compound	case	method	remark	result
thermal ALD of RuAl on Al-terminated RuAl(100) from Ru(tmm)(CO)3, then AlCl3, then H2	doses: 10 Pa for 2 s then 100 Pa for 10 s then 100 Pa for 10 s, with 5 s purges, tmm: trimethylenemethane	a mean-field microkinetic model on optB88-vdW//rev-vdW-DF2 (worse than guessing on published processes)	this model missed its lab check; growth from the precursor alone may be false; the model has no sink for the precursor's carbon, so any that stays limits growth; some by-products' volatility is assumed; no growth of RuAl, with solid C favoured; that may be false, as this functional puts deposition too far uphill; not yet steady	net areal density of Al atoms added per cycle at 300 °C 0.00 atoms/nm²; net areal density of Ru atoms added per cycle at 300 °C 0.026 atoms/nm²
thermal ALD of TiAl on Al-terminated γ-TiAl(110) from TiI4, then AlH3(N(CH3)3)	doses: 10 Pa for 2 s then 100 Pa for 10 s, with 5 s purges	a mean-field microkinetic model on r2SCAN+rVV10//rev-vdW-DF2 (worse than guessing on published processes)	this model missed its lab check; some by-products' volatility is assumed; the slab's lower magnetic state isn't used; the cycles deposit an excess of the co-reactant's metal, off the film's composition; the amount may depend on the film's assumed reach; the co-reactant alone keeps depositing its own metal	net areal density of Al atoms added per cycle at 400 °C 4000 atoms/nm²; net areal density of Ti atoms added per cycle at 400 °C 10 atoms/nm²
thermal ALD of Al3Ti on Al-terminated Al3Ti(110) from Ti(CH3CH(CH3)O)4, then AlH3(N(CH3)3)	doses: 10 Pa for 2 s then 100 Pa for 10 s, with 5 s purges	a mean-field microkinetic model on optB88-vdW//rev-vdW-DF2 (worse than guessing on published processes)	this model missed its lab check; the model has no sink for the precursor's carbon, so any that stays limits growth; saturation is unsure, as dense layers rebuild the surface; the cycles deposit an excess of the co-reactant's metal, with solid Al2O3 favoured; the co-reactant alone keeps depositing its own metal	net areal density of Al atoms added per cycle at 100 °C 490000 atoms/nm²; net areal density of Ti atoms added per cycle at 100 °C 0.052 atoms/nm²; net areal density of Al atoms added per cycle at 200 °C 5.1e+06 atoms/nm²; net areal density of Ti atoms added per cycle at 200 °C 0.00 atoms/nm²; net areal density of Al atoms added per cycle at 300 °C 1.1e+07 atoms/nm²; net areal density of Ti atoms added per cycle at 300 °C 0.00 atoms/nm²
thermal ALD of CuAl2 on Al-terminated θ-CuAl2(001) from [Cu(iPr-amd)]2, then AlH3(N(CH3)3)	doses: 10 Pa for 2 s then 100 Pa for 10 s, with 5 s purges, iPr-amd: N,N'-diisopropylacetamidinate	a mean-field microkinetic model on RPBE//rev-vdW-DF2 (worse than guessing on published processes)	this model missed its lab check; the precursor already loosens a ligand as it lands; the model has no sink for the precursor's carbon, so any that stays limits growth; saturation is unsure, as dense layers rebuild the surface; the cycles deposit an excess of the co-reactant's metal, off the film's composition, with solid AlN favoured; the co-reactant alone keeps depositing its own metal	net areal density of Al atoms added per cycle at 100 °C 11000 atoms/nm²; net areal density of Cu atoms added per cycle at 100 °C 0.76 atoms/nm²
thermal ALD of IrAl on Al/Ir-terminated IrAl(110) from IrCp(CO)2, then Al(CH3)3, then H2	doses: 10 Pa for 2 s then 100 Pa for 10 s then 100 Pa for 10 s, with 5 s purges	a mean-field microkinetic model on rev-vdW-DF2 (worse than guessing on published processes)	this model missed its lab check; the model has no sink for the precursor's carbon, so any that stays limits growth; self-limited growth, off the film's composition, with solid C favoured	net areal density of Al atoms added per cycle at 200 °C 0.042 atoms/nm²; net areal density of Ir atoms added per cycle at 200 °C 2.0 atoms/nm²